DFT results

GaN, N-site P next to Ga-site Al, net spin 1 μB at charge +1 and 0 μB at charge 0 | HISS + one-dimensional multiphonon theory with HSE06 coupling (remark: the pair isn't bound at some charges; from an extrapolated curve; near or past the s-wave limit, so it only shows fast capture; such values missed their lab check badly, and real capture can be far faster) | direct multiphonon hole capture cross-section at 300 K, charge state 0 7.8e-14 cm²
ZnO, O-site C, net spin 3 μB at charge +1 and 2 μB at charge 0 | r2SCAN + one-dimensional multiphonon theory with HSE06 coupling (remark: one charge is never the lowest (negative U); such values missed their lab check badly, and real capture can be far faster) | direct multiphonon hole capture cross-section at 300 K, charge state 0 1.1e-14 cm²
diamond cubic Si [Fd-3m], B on Si's site next to interstitial Fe, net spin 4 μB at charge +1 and 3 μB at charge 0 | HSE06 + one-dimensional multiphonon theory (remark: the carrier changes its orbital on the way; from an extrapolated curve; such values missed their lab check badly, and real capture can be far faster) | direct multiphonon hole capture cross-section at 300 K, charge state 0 1.8e-15 cm² | direct multiphonon hole capture cross-section at 150 K, charge state 0 3.3e-15 cm² | direct multiphonon hole capture cross-section at 450 K, charge state 0 1.2e-15 cm² | direct multiphonon hole capture coefficient at 300 K for the defect in charge state 0 2.8e-08 cm³/s | apparent activation energy E<sub>σ</sub> for hole capture at charge 0, from the cross-section near 300 K -0.02 eV
m-HfO<sub>2</sub>, Hf monovacancy next to Hf-site W, net spin 2 μB at charge +2 and 1 μB at charge +1 | r2SCAN + one-dimensional multiphonon theory with HSE06 coupling (remark: the same atoms are lower as another defect; the pair isn't bound at some charges; the host also self-traps holes; from an extrapolated curve; such values missed their lab check badly, and real capture can be far faster) | direct multiphonon hole capture cross-section at 300 K, charge state +1 2e-21 cm²